Simulation summary

We ran DFT-PBE on PdPtMn2 (Pmmm, #47) (remark: doubtful: it includes the strain energy of another functional's geometry) and found that its ΔEf is -0.4 eV per atom.

Experimentally, MgTe (phase not stated) has a band gap of 3.6 eV. When NiAs-type MgTe (P63/mmc) is calculated with HSE06@PBE, the calculated energy gap is 1.5 eV.

As measured, TlBr (Pm-3m) has a band gap of 2.66 eV (indirect). When rock-salt TlBr (Fm-3m) is calculated with PBEsol0, the calculated energy gap is 3.1 eV.

When ordered Ga0.5Al0.5N (P3m1, #156) is calculated with DFT-PBEsol, the calculated minimum vertical band gap is 2.816 eV.

When Fe6CdO8 (I4/m) is calculated with PBE+U, the highest spin moment of any atom is 4.170 μ_B.

We ran DFT-PBEsol on TiZrHf2O8 (Pm, #6) (-0.8% biaxial strain parallel to (001)) and found that its maximum distance from O to its first-shell neighbors is 2.431 Å and its relative change in the (001) interplanar spacing is 0.689 %.

When Ta2O5 (phase not stated) is measured, the band gap is 4.2 eV (300 K). We ran DFT (LDA) on Ta2O5 (tantalum pentoxide) (I4/mmm, #139) and found that its calculated energy gap is 1.5 eV.

When In3GaSe4 (I-42m) is calculated with PET-MAD-S 1.6 (machine-learned potential) (remark: without LO-TO splitting), the ω_max(Γ) is 254 cm-1.